Q: What does PBE+D3 give for the (010) facet of Ge₂N₂O [Cmc2₁, no. 36] (8.7 Å film)?
A: The calculated VBM–CBM gap is 1.74 eV.

Task: estimate the DFT (r2SCAN) result for TaNbN [P4/nmm].
Answer: atomic volume 13.1 Å^3/atom

Q: What does DFT (PBE) give for ScInAlN₃ [P3m1, no. 156]?
A: The atomic volume is 11.0 Å^3/atom.

Task: estimate the RPBE result for a (101) thin film of PdZn (about 9 Å thick, with Hg for the outermost Zn).
Answer: vacuum work function 4.35 eV

Q: What does TPSS give for a two-dimensional (2D) nanosheet of GeSb₂Se₂Te₂ [R3m, no. 160] (1 layer) (remark: doubtful)?
A: The IP is 4.89 eV.

Task: estimate the DFT (PBE) result for the (001) facet of ScGe [Cmcm, no. 63] (11.2 Å film) (remark: doubtful: it includes the strain energy of another functional's geometry).
Answer: surface energy γ 1.13 J m⁻²

Task: estimate the DFT (r2SCAN) result for ordered Hf₀.₅Zr₀.₅O₂ [P4̄2₁m, no. 113].
Answer: a 4.853 Å, unit-cell edge length c 6.478 Å, theoretical density 7.265 g/cc, average nearest-neighbor distance 2.092 Å and shortest interatomic distance 2.090 Å

Task: estimate the DFT (PBE) result for Se substituting for N (site 1 of 4) in α-Si3N4 [P31c] (1 in 16).
Answer: substitution energy E_sub 6.51 eV